1. bare monoclinic-phase ZrO$_2$ (-111) substrate, surface Zr atom (bonded to 6 O, and to O of the adsorbate; 1.3 Å below the adsorbate-free surface's top heavy atom; one of 2 alike) beside reacted acetic acid (split into C2H3O2 (on Zr) and H (on O)), coverage 0.75 per nm²: r2SCAN ΔSCF on r2SCAN+rVV10 geometries (remark: its lab check passed, but had no case like this; its calibration, in a metal, may not carry over; other products may be lower; less sure for a transition metal in a compound) Zr 3d5/2 binding energy (referenced to the vacuum level of the adsorbate-free surface, calibrated to one measured line) 186.82 eV